Calculated properties

1. monoclinic ordered MgMnS$_{1.5}$Se$_{0.5}$ in Cm, +3% uniaxial strain along [001]: M06-2X maximum spin magnetic moment on a single atom 4.556 Bohr magnetons
2. orthorhombic UPt in Cmcm: WC (remark: doubtful: a label or description may not fit the structure that was computed) maximum spin magnetic moment on a single atom 0.761 Bohr magnetons